Calculated properties

orthorhombic SrCuScTe₃ in Cmcm, carriers: holes, per-atom: 0.1 by DFT-r2SCAN => r2SCAN-calculated critical temperature for superconductivity at a hole doping level of 0.1 per atom 0.0 K, superconducting critical temperature T_c at a hole doping of 0.1 per atom (anisotropic theory, r2SCAN) 0.0 K, λ (r2SCAN, 0.1 holes/atom) 0.23, ω_log (r2SCAN, 0.1 holes/atom) 8.8 meV
tetragonal CdBe₄Te₅ in I4̄, carriers: holes, per-atom: 0.1 by DFT-r2SCAN => r2SCAN-calculated critical temperature for superconductivity at a hole doping level of 0.1 per atom 1.5 K, superconducting critical temperature T_c at a hole doping of 0.1 per atom (anisotropic theory, r2SCAN) 1.5 K, λ (r2SCAN, 0.1 holes/atom) 0.48, ω_log (r2SCAN, 0.1 holes/atom) 17.3 meV
tetragonal Cu₂BeSiTe₄ in I4̄, carriers: holes, per-atom: 0.1 by DFT-r2SCAN => r2SCAN-calculated critical temperature for superconductivity at a hole doping level of 0.1 per atom 0.0 K, superconducting critical temperature T_c at a hole doping of 0.1 per atom (anisotropic theory, r2SCAN) 0.0 K, λ (r2SCAN, 0.1 holes/atom) 0.27, ω_log (r2SCAN, 0.1 holes/atom) 12.9 meV
cadmium silicon diphosphide chalcopyrite, carriers: holes, per-atom: 0.1 by DFT-r2SCAN => r2SCAN-calculated critical temperature for superconductivity at a hole doping level of 0.1 per atom 1.7 K, superconducting critical temperature T_c at a hole doping of 0.1 per atom (anisotropic theory, r2SCAN) 2.0 K, λ (r2SCAN, 0.1 holes/atom) 0.48, ω_log (r2SCAN, 0.1 holes/atom) 18.6 meV
MgTe in F-43m, carriers: holes, per-atom: 0.1 by DFT-r2SCAN => r2SCAN-calculated critical temperature for superconductivity at a hole doping level of 0.1 per atom 1.4 K, superconducting critical temperature T_c at a hole doping of 0.1 per atom (anisotropic theory, r2SCAN) 1.4 K, λ (r2SCAN, 0.1 holes/atom) 0.84, ω_log (r2SCAN, 0.1 holes/atom) 2.8 meV
HgZn3Te4 in I-42m, carriers: holes, per-atom: 0.1 by DFT-r2SCAN => r2SCAN-calculated critical temperature for superconductivity at a hole doping level of 0.1 per atom 0.0 K, superconducting critical temperature T_c at a hole doping of 0.1 per atom (anisotropic theory, r2SCAN) 0.0 K, λ (r2SCAN, 0.1 holes/atom) 0.26, ω_log (r2SCAN, 0.1 holes/atom) 7.8 meV
orthorhombic KCuZrS₃ in Cmcm, carriers: holes, per-atom: 0.1 by DFT-r2SCAN => r2SCAN-calculated critical temperature for superconductivity at a hole doping level of 0.1 per atom 0.0 K, superconducting critical temperature T_c at a hole doping of 0.1 per atom (anisotropic theory, r2SCAN) 0.0 K, λ (r2SCAN, 0.1 holes/atom) 0.26, ω_log (r2SCAN, 0.1 holes/atom) 15.3 meV
tetragonal ordered CdSe₀.₂S₀.₈ in I4̄, carriers: holes, per-atom: 0.1 by DFT-r2SCAN => r2SCAN-calculated critical temperature for superconductivity at a hole doping level of 0.1 per atom 0.0 K, superconducting critical temperature T_c at a hole doping of 0.1 per atom (anisotropic theory, r2SCAN) 0.0 K, λ (r2SCAN, 0.1 holes/atom) 0.18, ω_log (r2SCAN, 0.1 holes/atom) 8.5 meV
tetragonal Ag₂BeSnTe₄ in I4̄, carriers: holes, per-atom: 0.1 by DFT-r2SCAN => r2SCAN-calculated critical temperature for superconductivity at a hole doping level of 0.1 per atom 1.4 K, superconducting critical temperature T_c at a hole doping of 0.1 per atom (anisotropic theory, r2SCAN) 1.6 K, λ (r2SCAN, 0.1 holes/atom) 0.56, ω_log (r2SCAN, 0.1 holes/atom) 7.9 meV
monoclinic Ag₂CdSnSeS₃ in Pc, carriers: holes, per-atom: 0.1 by DFT-r2SCAN => r2SCAN-calculated critical temperature for superconductivity at a hole doping level of 0.1 per atom 0.3 K, superconducting critical temperature T_c at a hole doping of 0.1 per atom (anisotropic theory, r2SCAN) 0.3 K, λ (r2SCAN, 0.1 holes/atom) 0.40, ω_log (r2SCAN, 0.1 holes/atom) 7.5 meV
ZnBeTe2 in I-42d, carriers: holes, per-atom: 0.1 by DFT-r2SCAN => r2SCAN-calculated critical temperature for superconductivity at a hole doping level of 0.1 per atom 0.3 K, superconducting critical temperature T_c at a hole doping of 0.1 per atom (anisotropic theory, r2SCAN) 0.2 K, λ (r2SCAN, 0.1 holes/atom) 0.36, ω_log (r2SCAN, 0.1 holes/atom) 15.6 meV
rhombohedral NaAsTe₂ in R3̄m, carriers: holes, per-atom: 0.1 by DFT-r2SCAN => r2SCAN-calculated critical temperature for superconductivity at a hole doping level of 0.1 per atom 1.0 K, superconducting critical temperature T_c at a hole doping of 0.1 per atom (anisotropic theory, r2SCAN) 1.1 K, λ (r2SCAN, 0.1 holes/atom) 0.50, ω_log (r2SCAN, 0.1 holes/atom) 7.9 meV